- C₁₁H₉BrN₂O₂ (No. 2): r2SCAN+rVV10 electrons per atom (filled shells, C 2p) 2.7, band centre from the valence band top (filled shells, C 2p) -5.12 eV, electrons per atom (filled shells, H 1s) 0.6, band centre from the valence band top (filled shells, H 1s) -6.06 eV, electrons per atom (filled shells, O 2p) 4.6, band centre from the valence band top (filled shells, O 2p) -4.55 eV
- monoclinic Mo₂ZrO₈ (No. 15): DFT-r2SCAN electrons per atom (filled shells, Zr 4d) 1.6, band centre from the valence band top (filled shells, Zr 4d) -3.16 eV, electrons per atom (filled shells, Mo 4d) 3.3, band centre from the valence band top (filled shells, Mo 4d) -3.79 eV, electrons per atom (filled shells, O 2p) 4.7, band centre from the valence band top (filled shells, O 2p) -2.14 eV
- CaAuSn2 (Cmcm): DFT-r2SCAN electrons per atom (filled shells, Au 5d) 9.6, band centre from the Fermi level (filled shells, Au 5d) -5.40 eV, electrons per atom (filled shells, Sn 5s) 1.7, band centre from the Fermi level (filled shells, Sn 5s) -7.47 eV, electrons per atom (filled shells, Sn 5p) 3.0, band centre from the Fermi level (filled shells, Sn 5p) -3.23 eV
- Zr₄As₃P (No. 166): DFT-r2SCAN electrons per atom (filled shells, P 3p) 3.8, band centre from the Fermi level (filled shells, P 3p) -4.30 eV
- Tl₃I₂Br (No. 71): r2SCAN+rVV10 electrons per atom (filled shells, Tl 6s) 2.0, band centre from the valence band top (filled shells, Tl 6s) -4.20 eV, electrons per atom (filled shells, Tl 6p) 0.9, electrons per atom (filled shells, I 5p) 5.2, band centre from the valence band top (filled shells, I 5p) -1.73 eV, electrons per atom (filled shells, Br 4p) 5.4
- Ni₃Ba₂O₈ (No. 12): r2SCAN+U electrons per atom (filled shells, Ba 5p) 5.8, band centre from the valence band top (filled shells, Ba 5p) -10.87 eV, electrons per atom (filled shells, Ni 3d) 8.0, band centre from the valence band top (filled shells, Ni 3d) -3.89 eV, electrons per atom (filled shells, O 2p) 5.0, band centre from the valence band top (filled shells, O 2p) -2.79 eV
- BaAu2Sn2 (I4/mmm): DFT-r2SCAN electrons per atom (filled shells, Sn 5p) 2.9, band centre from the Fermi level (filled shells, Sn 5p) -3.02 eV
- Bi₂InHf (No. 166): r2SCAN+rVV10 electrons per atom (filled shells, Hf 5d) 3.1, band centre from the Fermi level (filled shells, Hf 5d) -1.99 eV, electrons per atom (filled shells, In 5s) 1.4, band centre from the Fermi level (filled shells, In 5s) -4.54 eV, electrons per atom (filled shells, In 5p) 1.6, band centre from the Fermi level (filled shells, In 5p) -3.14 eV
- InRbCs₂O₃ (No. 12): r2SCAN+rVV10 electrons per atom (filled shells, In 5p) 0.9, band centre from the valence band top (filled shells, In 5p) -1.91 eV, electrons per atom (filled shells, O 2p) 5.2, band centre from the valence band top (filled shells, O 2p) -0.87 eV
- Ti₂K₆OS₆ (No. 14): r2SCAN+rVV10 electrons per atom (filled shells, K 3p) 6.0, band centre from the valence band top (filled shells, K 3p) -12.75 eV, electrons per atom (filled shells, Ti 3d) 2.5, band centre from the valence band top (filled shells, Ti 3d) -1.99 eV, electrons per atom (filled shells, O 2p) 4.9, band centre from the valence band top (filled shells, O 2p) -3.66 eV
- PdNi₄Se₈ (No. 12): DFT-r2SCAN electrons per atom (filled shells, Ni 3d) 8.6, band centre from the Fermi level (filled shells, Ni 3d) -2.71 eV, electrons per atom (filled shells, Pd 4d) 9.0, band centre from the Fermi level (filled shells, Pd 4d) -3.39 eV, electrons per atom (filled shells, Se 4p) 4.4, band centre from the Fermi level (filled shells, Se 4p) -3.83 eV
- C₁₀H₁₈Cl₃EuN₂O₅ (No. 2): r2SCAN+rVV10 electrons per atom (filled shells, N 2p) 3.6, band centre from the valence band top (filled shells, N 2p) -3.82 eV, electrons per atom (filled shells, H 1s) 0.5, band centre from the valence band top (filled shells, H 1s) -6.06 eV, electrons per atom (filled shells, Eu 5d) 1.2, band centre from the valence band top (filled shells, Eu 5d) -2.86 eV
- Cs₅SiP₃ (No. 62): r2SCAN+rVV10 electrons per atom (filled shells, Cs 5p) 5.9, band centre from the valence band top (filled shells, Cs 5p) -9.76 eV, electrons per atom (filled shells, Si 3p) 2.6, electrons per atom (filled shells, P 3p) 4.4, band centre from the valence band top (filled shells, P 3p) -1.35 eV
- Sn₂Al₃NiLa₃ (No. 189): DFT-r2SCAN electrons per atom (filled shells, Al 3p) 2.1, band centre from the Fermi level (filled shells, Al 3p) -2.78 eV, electrons per atom (filled shells, Sn 5s) 1.3, band centre from the Fermi level (filled shells, Sn 5s) -7.38 eV, electrons per atom (filled shells, Sn 5p) 2.7, band centre from the Fermi level (filled shells, Sn 5p) -2.11 eV
- SnInAgSc (No. 47): DFT-r2SCAN electrons per atom (filled shells, Sc 3d) 2.0, band centre from the Fermi level (filled shells, Sc 3d) -1.85 eV, electrons per atom (filled shells, Ag 4d) 9.8, band centre from the Fermi level (filled shells, Ag 4d) -5.21 eV, electrons per atom (filled shells, In 5s) 1.3, band centre from the Fermi level (filled shells, In 5s) -5.84 eV
- C₈H₁₈MnN₁₆O₆ (No. 2): r2SCAN+rVV10 electrons per atom (filled shells, N 2p) 2.9, band centre from the valence band top (filled shells, N 2p) -5.16 eV, electrons per atom (filled shells, H 1s) 0.4, band centre from the valence band top (filled shells, H 1s) -8.11 eV
- SnPt₉Zr₂ (No. 123): DFT-r2SCAN electrons per atom (filled shells, Sn 5p) 2.5, band centre from the Fermi level (filled shells, Sn 5p) -5.35 eV
- C6H4BF3O2 (P-1): r2SCAN+rVV10 electrons per atom (filled shells, C 2p) 2.6, band centre from the valence band top (filled shells, C 2p) -4.93 eV, electrons per atom (filled shells, H 1s) 0.5, band centre from the valence band top (filled shells, H 1s) -6.36 eV, electrons per atom (filled shells, B 2p) 1.3, band centre from the valence band top (filled shells, B 2p) -5.26 eV
- C₄H₄N₆O₇ (No. 2): r2SCAN+rVV10 electrons per atom (filled shells, N 2p) 2.3, band centre from the valence band top (filled shells, N 2p) -5.78 eV
- PuScCaO₆ (No. 163): r2SCAN+U electrons per atom (filled shells, Sc 3d) 1.1, band centre from the valence band top (filled shells, Sc 3d) -2.32 eV, electrons per atom (filled shells, Pu 6d) 1.6, band centre from the valence band top (filled shells, Pu 6d) -3.36 eV, electrons per atom (filled shells, Pu 5f) 4.7, band centre from the valence band top (filled shells, Pu 5f) -1.86 eV
- AuAg₃Sr (No. 107): DFT-r2SCAN electrons per atom (filled shells, Ag 4d) 9.9, band centre from the Fermi level (filled shells, Ag 4d) -4.80 eV, electrons per atom (filled shells, Au 5d) 9.8, band centre from the Fermi level (filled shells, Au 5d) -4.65 eV
- Pu₃BaK₂O₁₂ (No. 2): r2SCAN+U electrons per atom (filled shells, K 3p) 6.0, band centre from the valence band top (filled shells, K 3p) -12.04 eV, electrons per atom (filled shells, Ba 5p) 5.9, band centre from the valence band top (filled shells, Ba 5p) -10.79 eV, electrons per atom (filled shells, Pu 6d) 1.6, band centre from the valence band top (filled shells, Pu 6d) -3.48 eV
- C₁₀H₈F₃LiN₄O (No. 2): r2SCAN+rVV10 electrons per atom (filled shells, H 1s) 0.7, band centre from the valence band top (filled shells, H 1s) -4.31 eV, electrons per atom (filled shells, F 2p) 5.1, band centre from the valence band top (filled shells, F 2p) -5.77 eV
- GaNi₂Tb₆ (No. 71): DFT-r2SCAN electrons per atom (filled shells, Tb 5d) 2.1, band centre from the Fermi level (filled shells, Tb 5d) -1.60 eV, electrons per atom (filled shells, Ni 3d) 8.8, band centre from the Fermi level (filled shells, Ni 3d) -2.12 eV, electrons per atom (filled shells, Ga 4s) 1.2, band centre from the Fermi level (filled shells, Ga 4s) -6.25 eV
- Fe₃LiCl₉ (No. 9): r2SCAN+U+rVV10 electrons per atom (filled shells, Fe 3d) 6.0, band centre from the valence band top (filled shells, Fe 3d) -5.33 eV, electrons per atom (filled shells, Cl 3p) 5.5, band centre from the valence band top (filled shells, Cl 3p) -2.55 eV
- Hf₂BTe (No. 166): DFT-r2SCAN electrons per atom (filled shells, Hf 5d) 2.9, band centre from the Fermi level (filled shells, Hf 5d) -2.87 eV, electrons per atom (filled shells, B 2p) 2.7, band centre from the Fermi level (filled shells, B 2p) -2.23 eV, electrons per atom (filled shells, Te 5s) 1.6, band centre from the Fermi level (filled shells, Te 5s) -12.37 eV
- MnBa₃Sb₂O₉ (No. 164): r2SCAN+U electrons per atom (filled shells, Ba 5p) 5.9, band centre from the valence band top (filled shells, Ba 5p) -11.67 eV, electrons per atom (filled shells, Mn 3d) 5.2, band centre from the valence band top (filled shells, Mn 3d) -2.48 eV, electrons per atom (filled shells, Sb 5s) 0.7, band centre from the valence band top (filled shells, Sb 5s) -9.27 eV
- Fe₂SiP (No. 26): DFT-r2SCAN electrons per atom (filled shells, Fe 3d) 7.0, band centre from the Fermi level (filled shells, Fe 3d) -2.34 eV, electrons per atom (filled shells, Si 3p) 2.8, band centre from the Fermi level (filled shells, Si 3p) -4.20 eV, electrons per atom (filled shells, P 3p) 3.6, band centre from the Fermi level (filled shells, P 3p) -5.02 eV
- Ni₃Zr₂Si (No. 166): DFT-r2SCAN electrons per atom (filled shells, Zr 4d) 3.2, band centre from the Fermi level (filled shells, Zr 4d) -2.58 eV, electrons per atom (filled shells, Ni 3d) 8.8, band centre from the Fermi level (filled shells, Ni 3d) -2.50 eV, electrons per atom (filled shells, Si 3p) 3.1, band centre from the Fermi level (filled shells, Si 3p) -4.19 eV
- Gd2CuZnAs2O2 (P-4m2): DFT-r2SCAN electrons per atom (filled shells, Gd 5d) 1.4, band centre from the Fermi level (filled shells, Gd 5d) -4.18 eV, electrons per atom (filled shells, Gd 4f) 7.1, band centre from the Fermi level (filled shells, Gd 4f) -4.51 eV, electrons per atom (filled shells, Cu 3d) 9.7, band centre from the Fermi level (filled shells, Cu 3d) -2.80 eV
- InAuY₄O (No. 63): DFT-r2SCAN electrons per atom (filled shells, In 5p) 2.7, band centre from the Fermi level (filled shells, In 5p) -1.50 eV, electrons per atom (filled shells, O 2p) 4.9, band centre from the Fermi level (filled shells, O 2p) -5.91 eV
- CuLaSi₃ (No. 65): DFT-r2SCAN electrons per atom (filled shells, Si 3p) 2.8, band centre from the Fermi level (filled shells, Si 3p) -3.70 eV